DFT results

copper silicofluoride (CuSiF6) (space group P-1, #2) by r2SCAN+U → volume 11 Å³ per atom
mercury technetium oxide HgTc2O8 (space group P-3, #147) by DD-r2SCANH with spin-orbit coupling → calculated band gap 4.8 eV
O16PdPo7 (space group P-1, #2) by r2SCAN → bulk modulus 71 GPa
HfGeO4 (space group Cmcm) by r2SCANh → formation energy -2.7 eV per atom
CsLaIn4I8 (space group P1) by r2SCAN+rVV10 → formation energy -1.0 eV per atom
Cs2Te (space group Pnma) by r2SCAN+rVV10 → calculated band gap 2.4 eV [experiment: band gap = 3.3 eV]
ClMoS (space group F-43m, #216), temperature: 300 by r2SCAN+rVV10 → lattice thermal conductivity along c at 300 K by the Boltzmann equation in r2SCAN 7.98 W/(m K), rise in the lattice thermal conductivity in r2SCAN with dispersion forces at 300 K with one isotope of each element 3.8 %
magnesium cadmium antimonide MgCd2Sb2 (space group P4_2/nmc, #137), temperature: 300 by Boltzmann equation in r2SCAN+rVV10 → mean lattice thermal conductivity at 300 K by the Boltzmann equation in r2SCAN 0.59 W/(m K), lattice thermal conductivity in its worst direction at 300 K by the Boltzmann equation in r2SCAN 0.46 W/(m K), ratio of the best direction's lattice thermal conductivity to the worst's at 300 K by the Boltzmann equation in r2SCAN 1.44, mean width of the phonons, as a share of their frequency, in r2SCAN with dispersion forces at 300 K 7.0 %, share of the lattice thermal conductivity that is tunnelling between modes in r2SCAN with dispersion forces at 300 K 39 %
B3CuS3Se (space group C2/m, #12) by r2SCAN → volume 15 Å³ per atom
Bi2Ge2O42Pt2SiSmSn7Tm9 (space group C2/m, #12) by HSE06 (remark: 4f levels left out) → calculated band gap 4.6 eV
lead tin selenide Pb4SnSe5 (space group I4/m, #87) by r2SCAN+rVV10 → net magnetic moment 0.0 μB per atom
Hg2PoSe (space group Cmmm, #65), (110) facet by r2SCAN+rVV10 → work function 4.9 eV
ε-diindium trisulfide by a model fitted to full electron-phonon transport (PBEsol, on bands fitted to HSE06's) → best power factor with electrons, as a mean over directions, by a model fitted to full matrix elements 4.4 μW/(cm K²)
ZnGa3SnN5 (space group P21) by HSE06 → calculated band gap 2.2 eV
Cu3GeO11Ta3 (space group R-3c, #167) by r2SCAN+U → volume 11 Å³ per atom
Th3P4-type As4Th3, temperature: 300 by r2SCAN → lattice thermal conductivity in its best direction at 300 K by the Boltzmann equation in r2SCAN 3.30 W/(m K), mean lattice thermal conductivity with one isotope of each element at 300 K by the Boltzmann equation in r2SCAN 3.30 W/(m K), share of the heat-carrying phonons' scattering that is by four-phonon collisions at 300 K by the Boltzmann equation in r2SCAN 3.8 %, free path beyond which half of the heat is carried at 300 K by the Boltzmann equation in r2SCAN 29.4 nm, lattice thermal conductivity along a at 300 K by the Boltzmann equation in r2SCAN 3.30 W/(m K), lattice thermal conductivity along b at 300 K by the Boltzmann equation in r2SCAN 3.30 W/(m K) [experiment: thermal conductivity = 5.44 W/(m K)]